Simulation summary

Y₂Al₃Ge [Pmm2, no. 25] was studied in r2SCAN, where its stiffness coefficient c44 equals 61.2 GPa, its stiffness coefficient c55 equals 61.2 GPa and its stiffness coefficient c66 equals 61.7 GPa.
Ba₃In₂Sn₂ [Immm, no. 71] was studied in r2SCAN, where its stiffness coefficient c11 equals 72.8 GPa, its stiffness coefficient c12 equals 15.0 GPa, its stiffness coefficient c13 equals 17.7 GPa, its stiffness coefficient c22 equals 50.5 GPa, its stiffness coefficient c23 equals 17.4 GPa and its stiffness coefficient c33 equals 63.5 GPa.
RbTiBr3 [P-1] was studied in r²SCAN+U+rVV10, where its stiffness coefficient c24 equals -0.3 GPa, its stiffness coefficient c25 equals -0.2 GPa, its stiffness coefficient c26 equals 2.1 GPa, its stiffness coefficient c34 equals -1.2 GPa, its stiffness coefficient c35 equals 1.9 GPa and its stiffness coefficient c36 equals -0.1 GPa.
Within r2SCAN, TbMg₂ [P6₃/mmc, no. 194] is found to have a stiffness coefficient c11 of 79.0 GPa, a stiffness coefficient c12 of 31.1 GPa, a stiffness coefficient c13 of 22.9 GPa, a stiffness coefficient c33 of 86.9 GPa and a stiffness coefficient c44 of 20.4 GPa.
Within r2SCAN, Sr₂MgCu₂ [Immm, no. 71] is found to have a stiffness coefficient c11 of 52.4 GPa, a stiffness coefficient c12 of 26.4 GPa, a stiffness coefficient c13 of 28.6 GPa, a stiffness coefficient c22 of 52.6 GPa, a stiffness coefficient c23 of 18.6 GPa and a stiffness coefficient c33 of 48.9 GPa.
Ni₈RhSe₈ [Fm3̄m, no. 225] was studied in r2SCAN, where its stiffness coefficient c11 equals 165 GPa, its stiffness coefficient c12 equals 76.6 GPa and its stiffness coefficient c44 equals 39.3 GPa.
Within r2SCAN, Sc3CrC3 [Cmcm] is found to have a stiffness coefficient c44 of 80.3 GPa, a stiffness coefficient c55 of 64.0 GPa and a stiffness coefficient c66 of 92.3 GPa.
BaCa₂ZnS₄ [Cmcm, no. 63] was studied in r2SCAN, where its stiffness coefficient c11 equals 110 GPa, its stiffness coefficient c12 equals 39.3 GPa, its stiffness coefficient c13 equals 25.5 GPa, its stiffness coefficient c22 equals 96.4 GPa, its stiffness coefficient c23 equals 32.9 GPa and its stiffness coefficient c33 equals 92.9 GPa.
WO(AsO₄) [C2/c, no. 15] was studied in r²SCAN+U, where its stiffness coefficient c46 equals -7.2 GPa.
sodium iron(III) sulfate [C2/m, no. 12] was studied in r²SCAN+U, where its stiffness coefficient c46 equals -9.8 GPa.
Within r2SCAN, Mg₂PdAl [P6₃/mmc, no. 194] is found to have a stiffness coefficient c11 of 157 GPa, a stiffness coefficient c12 of 73.8 GPa, a stiffness coefficient c13 of 43.3 GPa, a stiffness coefficient c33 of 112 GPa and a stiffness coefficient c44 of 50.3 GPa.
Au₂Ga [P2₁/m, no. 11] was studied in r2SCAN, where its stiffness coefficient c46 equals 1.8 GPa.